Q: What does PBEsol give for L21 MnFe2Ga in Fm-3m (remark: not the ground state)?
A: The net spin moment is 0.51 μB/atom.

Q: What does r²SCAN give for rhombohedral Fe$_3$Cd$_2$Si in R$\bar{3}$m?
A: The net spin moment is 1.26 μB/atom.

Task: estimate the LDA+U result for trigonal FeKO$_6$Cl in P312.
Answer: net spin moment 0.22 μB/atom

Q: What does PBEsol+SOC give for monoclinic NbMnSc$_2$O$_7$ in Cm?
A: The net spin moment is 0.36 μB/atom.

Q: What does r2SCAN+rVV10 give for tetragonal ZnMnO$_2$ in P$\bar{4}$m2?
A: The net spin moment is 1.25 μB/atom.

Task: estimate the OFR2 result for tetragonal VCrBa$_2$SO$_5$ in I4mm (remark: not the ground state).
Answer: net spin moment 0.30 μB/atom

Task: estimate the LDA (VWN) result for CuAu-I-type MnPt (under biaxial strain of +2.25% in the (110) plane, other dimensions fixed).
Answer: net spin moment 0.00 μB/atom

Q: What does PBEsol give for orthorhombic InV$_2$Hf$_3$ in Cmmm?
A: The net spin moment is 0.50 μB/atom.

Q: What does r²SCAN give for triclinic VCaBr$_5$Cl in P1?
A: The net spin moment is 0.12 μB/atom.

Q: What does r2SCAN+rVV10 give for monoclinic V$_3$Ba$_2$O$_9$ in P2$_1$ (-1% (001) biaxial strain)?
A: The net spin moment is 0.07 μB/atom.

Task: estimate the WC result for RuAuBi2O6 in R3.
Answer: net spin moment 0.03 μB/atom

Q: What does LDA give for trigonal MnScAgCl$_6$ in P312?
A: The net spin moment is 0.56 μB/atom.